Computed values

Crystal	Space group	Case	Theory	Remark	Result
InGaZnO4 in the amorphous state	-	Ga atom (bonded to 4 O at 1.82 to 1.94 Å), defect-free, quenched sample 4	r2SCAN with semicore states	such values missed their lab check; a learned potential made the glass	⁷¹Ga quadrupole coupling C_Q (eQV_zz/h) 26.8 MHz
ZrCl4 adsorbed on the α-quartz SiO2 (0001) surface (9.7 geminal silanols nm⁻²)	-	coverage 0.70 per nm², intact	CCSD(T)-corrected RPA+rSE//r2SCAN+rVV10	not checked against measurements	adsorption energy (negative if bound) -1.12 eV
CO adsorbed on fluorinated anatase TiO2(101), with 5.2 terminal F and 5.2 bridging F per nm²	-	coverage 0.86 per nm², intact	RPBE-D3//r2SCAN+rVV10	not checked against measurements	adsorption energy (negative if bound) -0.14 eV
IrAl	Pm-3m	free-standing 1.06 nm thick (110) film, 5 atomic layers, with 7.9 Cl atoms/nm² adsorbed in an ordered layer on the top face	r²SCAN	this method missed its lab check on elements' work functions	(Φ_top + Φ_bottom)/2 5.17 eV